Calculations on Mo1 O8 Pa2 Pb1 in Cmmm, No. 65 with r2SCAN yield a conduction-band effective mass of 4.20 m₀.